Simulation summary

Within r²SCAN, Na3YF6 (Pmn21, no. 31) (treated as non-magnetic) is found to have a volume of 13.4 Å³ per atom. Li2ScZrN3 (R3m) was studied in r²SCAN, where its volume equals 10.5 Å³ per atom.